## ZnB2O4 (C2/c)
r2SCAN results
E_f: -2.29 eV per atom

## Co8O16As3 (C2/m)
r2SCAN+U results
logarithmic volume derivative of the magnetic moment: 0.13
B: 135 GPa

## FeNaBr3 (Ama2)
r2SCAN+U+rVV10 results
mean atomic volume: 30.1 Å³ per atom

## CuCaF4 (I41/a)
r2SCAN+U results
Cu quadrupolar coupling constant CQ (absolute value): 121 MHz
position of the highest-frequency peak in the copper NQR spectrum: 60.4 MHz
Vzz at the F nucleus: 8.58 ×10²¹ V/m²
EFG asymmetry (F): 0.32